Compound & System & Method & Remark & Relative energy ΔE taking the bulk m-phase (P21/c) and isolated H2O at 0 K as zero [meV per cation] \\
\hline
t-Hf0.5Zr0.5O2 (110) slab in vacuum (P42/nmc, 8 cation layers) & hkl relative to a 3.6 Å × 3.6 Å × 5.2 Å cell, alternating Hf and Zr cation planes, each surface covered with 2 H2O per 26 Å² cell & PBEsol on r2SCAN+rVV10 geometries & not checked against measurements; it may have no barrier to the lower form; only metastable & 42.6 \\
a free-standing (110) film of 6 cation layers cut from tetragonal (P42/nmc) HfO2 & indexed on a 3.6 × 3.6 × 5.2 Å cell, with 2 H2O taken up on each face per 26 Å² cell & HSE06 on r2SCAN+rVV10 geometries & not checked against measurements; it may have no barrier to the lower form; only metastable & 117.1 \\
unsupported (100) nanosheet comprising 6 cationic layers of m-ZrO2 (P21/c) & each surface carrying 3 added H2O per 28 Å² & r2SCAN+rVV10 & not checked against measurements & -134.1 \\